Calculated properties

BeCN2 (I-4m2, no. 119)
functional: a fit to the RPA's screening (on r²SCAN's bands)
inverse screening length: 1.41 Å⁻¹

Pd2Au3In3 (Pbam)
functional: r²SCAN+rVV10
mean atomic volume: 18 Å³/atom